How well do first-principles methods describe CsCl-type AuZn?

Resistivity at 300 K. In the lab it is 7.9 μΩ cm (298 K). Calculations give 10 μΩ cm with r²SCAN.

Superconducting temperature. Measurements give 0.4 K (CsCl type). Calculations give 1.7 K with r²SCAN, by Allen and Dynes formula, 1.4 K with r²SCAN and 1.6 K with r²SCAN, by McMillan's formula.

Formation energy. Experiment gives -46.1 kJ/mol, or -0.239 eV/atom (formation enthalpy, 298 K). Calculations give -0.232 eV/atom with PET-OMAD-S (machine-learned potential), -0.249 eV/atom with RPA@r²SCAN, -0.241 eV/atom with vdW-DF-cx, -0.25 eV/atom with the RPA on formation and cohesion (on r²SCAN's orbitals), -0.22 eV/atom with GGA-PBE, -0.217 eV/atom with SevenNet-l3i5 (machine-learned potential), -0.222 eV/atom with r²SCAN, -0.221 eV/atom with PET-OMat-S (machine-learned potential), -0.211 eV/atom with MACE-MPA-0 (machine-learned potential), -0.232 eV/atom with AM05, -0.222 eV/atom with GGA-PBEsol, -0.215 eV/atom with PET-MAD-S 1.6 (machine-learned potential), -0.243 eV/atom with DFT-LDA and -0.251 eV/atom with HSE.